Pb4HfSnSb2O13 (space group Cm) by PBEsol0 (remark: doubtful: it includes the strain energy of another functional's geometry) -> mixing enthalpy with respect to Imm2 Pb₄Hf₂Sb₂O₁₃ and Imm2 Pb₄Sn₂Sb₂O₁₃ 0.400 meV atom⁻¹